Simulation summary

compound & space group & functional & energy separation to the next valence band of the same spin [eV] \\
\hline
BaCuCrSe3 & P21/m & r2SCAN meta-GGA & 0.01 \\
Pb2FePuO8 & Cmmm & r2SCAN meta-GGA & 0.13 \\
Sr3MnSn2O9 & P-3m1 & r2SCAN+U & 0.00 \\
FrCoBr3 & P63/mmc & r2SCAN+U+rVV10 & 0.00 \\